DFT results

[HISS] hexagonal gallium mononitride, nearest-neighbor Mn(Ga)–V(Ga) pair, total magnetic moment 2 μB for q = -1 and 3 μB for q = -2 (remark: the spin is unsure; may be a broken-symmetry spin state; from an extrapolated curve; such barriers missed their lab check, and real ones can be far lower): classical electron-capture energy barrier from the crossing of the configuration-coordinate curves, initial charge -1 = 0.37 eV, classical barrier for hole capture at charge state -2 (configuration-coordinate diagram) = 1.00 eV
[DD-r²SCAN] 4H-carborundum, Pt(Si) center, at the h site of Si, total magnetic moment 3 μ_B for q = -1 and 2 μ_B for q = -2 (remark: such barriers missed their lab check, and real ones can be far lower): classical electron-capture energy barrier from the crossing of the configuration-coordinate curves, initial charge -1 = 0.16 eV, nonradiative electron capture barrier in the Marcus approximation, charge state -1 before capture = 0.15 eV
[DD-r²SCAN] c-elemental silicon, Pd(Si) center, total magnetic moment 1 μB for q = +1 and 0 μB for q = 0 (remark: the spin is unsure; the carrier changes its orbital on the way; from an extrapolated curve; such barriers missed their lab check, and real ones can be far lower): classical barrier for hole capture at charge state 0 (configuration-coordinate diagram) = 0.09 eV
[DD-r²SCAN] m-hafnium(IV) oxide, nearest-neighbor F(O)–V(O) pair, on O bonded to 4 Hf at 2.20 Å on average and O bonded to 3 Hf at 2.08 Å on average, magnetization 1 μB per cell at charge +2 and 0 μB per cell at charge +1, not the lowest-energy form at charge +2 (remark: the pair isn't bound at some charges; such barriers missed their lab check, and real ones can be far lower): classical electron-capture energy barrier from the crossing of the configuration-coordinate curves, initial charge +2 = 0.71 eV, nonradiative electron capture barrier in the Marcus approximation, charge state +2 before capture = 0.65 eV
[HSE06] β-Si3N4 (P63/m), Re on Si's site, net spin 1 μB at charge -4 and 2 μB at charge -5, in a metastable form at charge -4 (remark: one charge is never the lowest (negative U); a lower electronic state was found; an unsure charge correction; such barriers missed their lab check, and real ones can be far lower): classical electron-capture energy barrier from the crossing of the configuration-coordinate curves, initial charge -4 = 0.16 eV, nonradiative electron capture barrier in the Marcus approximation, charge state -4 before capture = 0.20 eV
[HISS] β-gallium sesquioxide (C2/m), Te(O) center, O site surrounded by 3 Ga atoms averaging 1.91 Å away, m_tot(q = +6) = 0 μB, m_tot(q = +5) = 1 μB, q = +6 not in its ground-state configuration (remark: it has rearranged away from the named sites; the same atoms are lower as another defect; one charge is never the lowest (negative U); an unsure charge correction; the host also self-traps holes; such barriers missed their lab check, and real ones can be far lower): classical barrier for hole capture at charge state +5 (configuration-coordinate diagram) = 0.00 eV, Eb (Marcus), hole capture, q = +5 = 0.01 eV
[DD-r²SCAN] diamond-cubic germanium, Ag(Ge) center, total magnetic moment 1 μB for q = -2 and 0 μB for q = -3 (remark: one charge would lose its carrier to a band; from an extrapolated curve; such barriers missed their lab check, and real ones can be far lower): classical barrier for hole capture at charge state -3 (configuration-coordinate diagram) = 1.85 eV
[DD-r²SCAN] monoclinic InGaZnO4 (indium gallium zinc oxide) (P2/m), nearest-neighbor Zn(Ga)–V(O) pair, no cation disorder, O site with first shell of 2 Ga + 2 Zn at mean distance 1.99 Å, net spin moment 1 μB in charge state 0 and 0 μB in charge state -1 (remark: one charge is never the lowest (negative U); such barriers missed their lab check, and real ones can be far lower): classical electron-capture energy barrier from the crossing of the configuration-coordinate curves, initial charge 0 = 0.08 eV, nonradiative electron capture barrier in the Marcus approximation, charge state 0 before capture = 0.08 eV, classical barrier for hole capture at charge state -1 (configuration-coordinate diagram) = 1.28 eV, Eb (Marcus), hole capture, q = -1 = 1.30 eV
[r2SCAN] α-quartz SiO2 (P3221), interstitial N, net spin 1 μB at charge -2 and 0 μB at charge -3, in a metastable form at charge -3 (remark: one charge is never the lowest (negative U); an unsure charge correction; one vibration describes it poorly; such barriers missed their lab check, and real ones can be far lower): classical electron-capture energy barrier from the crossing of the configuration-coordinate curves, initial charge -2 = 0.53 eV, nonradiative electron capture barrier in the Marcus approximation, charge state -2 before capture = 0.24 eV, Eb (Marcus), hole capture, q = -3 = 1.79 eV